First-principles data

Formula  Space group  System  Functional  Remark  EA [eV]
Al2 Mg1 Se4  #166  two-dimensional structure, 2 layers  DFT (LDA)  -  3.9
S2 Se6 Sn3 Ti1  -  tellurium incorporated on the sulfur sublattice (TeS) (next to 2 Sn and 1 Ti) in a sheet, 25% Te  DFT-r2SCAN  doubtful  5.7
Ca2 O4 Zr1(100)  #55  5.7 Å film  DFT-PBEsol  -  3.0
MnNiS4  C2/m  sheet, 1 layer  r2SCAN+rVV10  -  5.9